## MoSe2, sheet
PBEsol+SOC results
valence band maximum below the vacuum level: 5.3 eV

## As2Se3, 2D sheet, uniaxial Δa/a0 = -2.4%, with a the shortest lattice vector
DFT-PBEsol results
valence band maximum below the vacuum level: 5.0 eV

## In2Ga2Se3Te, sheet
HSE06@PBE results
remark: doubtful
valence band maximum below the vacuum level: 5.6 eV

## WTe2, 2D sheet, isotropic in-plane strain of +0.5%
DFT (r2SCAN) results
valence band maximum below the vacuum level: 4.9 eV